Calculated properties

| Compound | Case | Functional | E_vac − E_VBM [eV] |
|---|---|---|---|
| Bi4Sb2Te9 | two-dimensional structure | HSE06 | 5.55 |